Simulation summary

monoclinic As3 C2 P1 V4 (Pm)
functional: rVV10
remark: doubtful: the cell and its end members may not have kept one structure
mixing energy relative to V2CAs2 and V2CP2 in the R-3m structure: 17.98 meV/atom